GGA-PBE gives SnGe3 (tin germanide) [#115] ((100) biaxial strain, ε = -1%) a density of states within about 0.2 eV of the Fermi level of 0.064 states/eV per atom, an energy relative to the unstrained cell of 1.944 meV/atom and a mean in-plane stress, positive in tension of -1.171 GPa.
GGA-PBE predicts that a 2D sheet of TiPbPBr (at the lattice parameters of ZrPbPBr) has a density of states within about 0.2 eV of the Fermi level of 0.605 states/eV per atom, a spin polarisation near the Fermi level of 16.35 % and a largest spin moment on one atom of 0.350 μB.
DFT-LDA predicts that Ba2TiMoO6 (barium titanium molybdenum oxide) [#225] has a density of states within about 0.2 eV of the Fermi level of 0.343 states/eV per atom.
revTPSS gives PdPt2Ni [Pmmm] a density of states within about 0.2 eV of the Fermi level of 1.347 states/eV per atom, a mean Fermi velocity of 2.907 10⁵ m/s, a spin polarisation near the Fermi level of -36.78 % and a largest spin moment on one atom of 0.898 μB.